DFT results

Task: estimate the PBEsol ΔSCF on r2SCAN+rVV10 geometries result for a C atom (in CH4, which has no bond to the surface; bonded to 4 H) of reacted AlHMe2 (split into CH3Al (on F) and CH4 (with no bond to the surface)) on fluorinated monoclinic HfO2(-111) surface (18.3 F/nm²) (coverage 0.76 per nm²) (remark: not checked against measurements; the surface is metastable, as it has a lower form; other products may be lower).
Answer: core-level C 1s binding-energy shift (relative to C bonded to 3 H and Al in gaseous AlHMe2) 0.90 eV

Q: What does HSE06 ΔSCF on r2SCAN+rVV10 geometries give for a C atom (bonded to 3 H and C; one of 3 alike) of intact adsorbed Sc(MeCp)3 on SiO2(101) (α-cristobalite, single SiOH: 4.9 nm⁻²) (coverage 0.61 per nm²) (remark: not checked against measurements; partly dissociated, with a bond stretched by over 18%)?
A: The core-level C 1s binding-energy shift (relative to C bonded to 3 H and C in gaseous Sc(MeCp)3) is -0.41 eV.